Calculated properties

gaseous BEt, name: ethylboron | binary-encounter-Bethe (BEB) theory on G0W0 levels//ωB97X-D3(BJ) (remark: not checked against measurements) | total electron-impact ionization cross section Q$_{ion}$(10 eV): 0.274 Å² | total electron-impact ionization cross section Q$_{ion}$(12 eV): 0.694 Å² | total electron-impact ionization cross section Q$_{ion}$(15 eV): 1.45 Å² | total electron-impact ionization cross section Q$_{ion}$(20 eV): 3.27 Å² | total electron-impact ionization cross section Q$_{ion}$(30 eV): 5.88 Å² | total electron-impact ionization cross section Q$_{ion}$(50 eV): 7.85 Å²
c-silicon, Zn$_{Si}$–Cr$_{i}$ complex, ground-state structure at each charge state q | HSE | relaxation volume in charge state +1 with the Fermi level at the valence band maximum: 9.8 Å³ | relaxation volume at charge +1, Fermi level at the bottom of the conduction band: 6.9 Å³ | rate of change of the formation energy with equibiaxial tensile strain in (001), charge +1, Fermi level at the top of the valence band: -75 meV/% | strain sensitivity of the defect formation energy under [110] uniaxial tensile stress, signed minimum over orientations (q = +1, Fermi level at VBM): -65 meV/% | max ∂E$_{form}$/∂ε for [110] uniaxial stress, tension positive, maximum taken over orientations, charge state q = +1, ε$_F$ = VBM: -5 meV/%
LiF(100) slab, ligand transfer F* + Al(C2H5)3 → C2H5* + AlF(C2H5)2, which hands C2H5 to a top Li atom (originally bonded to 5 F), 1.18 nm² supercell | r²SCAN+rVV10 (remark: the saddle covers only part of the step) | zero-point vibrational energy correction to the barrier from the adsorbed state: -0.04 eV | ΔZPE‡ (separated reactants → TS): -0.04 eV
zinc telluride in F-43m, H_i at the Zn-terminated core of the 30° Shockley partial, Burgers vector 1/6⟨112⟩, line along ⟨110⟩, glide plane (111), core structure: glide set, unreconstructed, one defect per 17.3 Å of line | r²SCAN (remark: this method missed its lab check in Si; includes the potential of a charged line, which depends on the cell) | defect–dislocation interaction energy at E$_F$ = E$_g$/2 above the VBM, attraction counted as positive, charge -1 at the core and +1 in bulk: 2.14 eV | E$_b$ to the dislocation (q = -1, E$_b$ > 0 attractive): 1.99 eV
a W vacancy near the interface of amorphous Al2O3 on monolayer WSe2, 3.2 Å into the monolayer WSe2 from interface 2, at a site bonded to 6 Se | HSE06+D3(BJ) (remark: one site in one model; the carrier is trapped on other atoms nearby; this method missed its lab check) | Hubbard U of the defect level, U_eff, with q = 0 as the middle charge state: 0.63 eV | Hubbard U of the defect level, U_eff, with q = -1 as the middle charge state: 0.52 eV
bare Ir(111), band of the umbrella of CH3 bonded to Pt (2 modes per cell) at the reacting site after the step Pt(MeCp)Me3 → Pt(MeCp)Me2* + Me*, 1.0 nm² cell | r²SCAN+rVV10 (remark: such values missed their lab check in r2SCAN+rVV10; other bonds also changed, which the equation doesn't show; the product may have lower forms) | intensity-weighted band centre (harmonic): 1214 cm⁻¹ | harmonic frequency ω of the deuterated analog (D for H): 927 cm⁻¹
surface reaction SiHCl$_3$(ad) → SiHCl$_2$(ad) + Cl(ad) on the Si termination of C54-TiSi$_2$(111) in the presence of 5.9 preadsorbed I atoms per nm², supercell area of 1.36 nm² | r²SCAN+rVV10//rev-vdW-DF2 (remark: the same calculation in rev-vdW-DF2 missed its lab check on clean surfaces' barriers; the layer has a lower arrangement that the search missed; the surface itself rearranges; only an estimate, as no saddle converged; it binds differently on the clean surface) | ΔE$_{TS}$ relative to the clean surface (gas-phase reference for both): 1.18 eV
rutile GeO2 in P42/mnm, Zn on Ge's site, net spin 2 μB at charge 0 and 1 μB at charge -1, in a metastable form at charge 0 | DD-r²SCAN | (0/-1) acceptor level above the valence band: 1.41 eV | (0/-1) acceptor level below the conduction band: 3.59 eV
SiH$_2$(ads) → SiH(ads) + H(ads) on the Pt(111) surface | r²SCAN+rVV10//rev-vdW-DF2 (remark: the same calculation in rev-vdW-DF2 missed its lab check; the saddle is mainly another motion than the bond's breaking; the top lies below the separated reactants or products) | E$_{TS}$ − E$_{IS}$, with the adsorbed reactant as initial state: -0.01 eV
I⁻ coordination to aqueous [FeI(H$_2$O)$_5$]²⁺ forming [FeI$_2$(H$_2$O)$_4$]⁺ and releasing H$_2$O | PBE0-D3(BJ)/SMD//B3LYP-D4 with 12 explicit outer waters (remark: the same calculation in ωB97M-V/SMD missed its lab check; the method's mean absolute error on like measurements is 3.3 log units) | binding constant expressed as log10 K at 25 °C: -4.5
gallium zinc oxide (amorphous, 1 Ga per 5 Zn), O atom (bonded to 2 Ga and 1 Zn; 2.77 Å from the defect) at interstitial H (charge +1; as a hydroxyl; nearest metals Zn at 2.6 Å, Zn at 2.6 Å, Zn at 2.7 Å, Zn at 3.1 Å and Ga at 3.4 Å) | LAK on r²SCAN geometries (remark: such values missed their lab check; a learned potential made the glass; includes a lasting rearrangement of the glass) | nuclear quadrupole coupling constant C_Q of ¹⁷O: 4.64 MHz
an extra Ir atom in amorphous Zn2SiO4, Fermi level at mid-gap | r²SCAN+rVV10 on r²SCAN geometries (remark: not checked against measurements; a learned potential made the glass) | preferred charge state: 2 e
pristine Co(0001), C atom (bonded to H, 2 C and Ru; C-C 1.42 Å, C-Ru 2.20 Å; one of 6 alike) of intact adsorbed (benzene)(1,3-cyclohexadiene)ruthenium, areal coverage of 1.19 per square nanometer | PBEsol ΔSCF on r²SCAN+rVV10 geometries (remark: its lab check passed, but had no case like this; partly dissociated, with a bond stretched by over 18%; a charge-transfer final state, so the main line may lie higher) | BE(C 1s) relative to the Fermi edge with single-line experimental calibration: 285.08 eV
aminated monoclinic HfO2(001), with 3.8 bridging NH2 and 3.8 bridging OH per nm², F atom (in C4F5; bonded to C; F-C 1.33 Å; one of 4 alike) of reacted hexafluorobutadiene (split into C4F5 (on O) and F (on Hf)), coverage 0.95 per nm² | PBEsol ΔSCF on r²SCAN+rVV10 geometries (remark: not checked against measurements; the surface is metastable, as it has a lower form; other products may be lower) | core-level F 1s binding-energy shift relative to F bonded to C in gaseous C$_4$F$_6$, F-C 1.31 Å: -2.38 eV
zinc-blende ZnS, point defect Ti$_{Zn}$, net spin moment: 0 μB for charge +2, 1 μB for charge +1 | HISS (remark: such values missed their lab check) | PL FWHM (0 K, electron capture, initial charge +2): 0.33 eV
reaction AlH3(N(CH3)3)* → AlH2(N(CH3)3)* + H* on Al-terminated θ-CuAl2(001) precovered with 2.2 Me-amd per nm², 1.83 nm² cell, Me-amd: N,N'-dimethylacetamidinate | r²SCAN+rVV10//rev-vdW-DF2 (remark: the same calculation in rev-vdW-DF2 missed its lab check on clean surfaces' barriers; the layer has a lower arrangement that the search missed; the layer rearranges into a higher form than its reference, and a lower one may exist) | E$_{TS}$ − E$_{IS}$, with the adsorbed reactant as initial state: 0.69 eV | transition-state energy referenced to the vapor-phase reactant: -0.58 eV